Compound, Case, Functional, Remark, Result
AlMe2Cl adsorbed on α-cristobalite SiO2(101) with 4.9 F per nm², "undissociated, 0.61 molecules/nm²", CCSD(T)-corrected RPA+rSE//r2SCAN+rVV10, "not checked against measurements; counts from the monomer, though the vapour can be largely dimers", adsorption energy (negative if bound) -0.54 eV
InCl3 adsorbed on amorphous HfO2 with 6.7 OH per nm², "coverage 0.84 per nm², intact", rev-vdW-DF2//r2SCAN+rVV10, "not checked against measurements; one small patch, and a learned potential made the glass; counts from the monomer, though the vapour can be largely dimers", adsorption energy (negative if bound) -1.95 eV
TiCl4/fluorinated α-Al2O3(0001) (15.3 bridging F nm⁻²), "undissociated, 0.73 molecules/nm²", ωB97M-V//r2SCAN+rVV10, not checked against measurements, adsorption energy (negative if bound) -0.37 eV
"SiMe3Cl adsorbed on Si(110), with one H on each top Si atom", "undissociated, 0.80 molecules/nm²", HSE06-D3//r2SCAN+rVV10, not checked against measurements, adsorption energy (negative if bound) -0.40 eV
O2 on Ru(0001) at an initial Cp coverage of 1.9 nm⁻², periodic surface cell of 1.59 square nanometres, rev-vdW-DF2, this method missed its lab check on clean surfaces; an adsorbed state may be short-lived, adsorption energy E_ads (negative = bound) -2.40 eV